Calculated properties

When Al8Ni4CuCo [#10] is calculated with r²SCAN, the mean distance from the Cu site to its 14 nearest neighbours is 2.642 Å.